PBE gives B$_2$S$_2$Te (I4$_1$md, tetragonal) (under 4.5 GPa pressure) a relative volume change of -5.771 %.